Simulation summary

conversion of adsorbed CH2CHCHCH2O and adsorbed oxygen into adsorbed CH2CHCCH2O and adsorbed OH on Ru(10-15) | harmonic transition-state theory on RPBE//rev-vdW-DF2 | 200 °C forward rate constant per site at unit coverages, log10(k/s⁻¹): -11.2 | 300 °C forward rate constant per site at unit coverages, log10(k/s⁻¹): -7.0 | 400 °C forward rate constant per site at unit coverages, log10(k/s⁻¹): -4.1 | log10 k_b (s⁻¹ per site, unit coverages) at 300 °C: 0.7
CH2C(O)CHCCH* → CH2C(O)CHC* + CH* on Mo(110) | harmonic transition-state theory on rev-vdW-DF2 (remark: this method missed its lab check on barriers) | log10 k_fwd (s⁻¹) at 200 °C: 4.4 | log10 k_fwd (s⁻¹) at 300 °C: 6.0 | log10 k_fwd (s⁻¹) at 400 °C: 7.1 | log10 k_b (s⁻¹ per site, unit coverages) at 300 °C: 2.5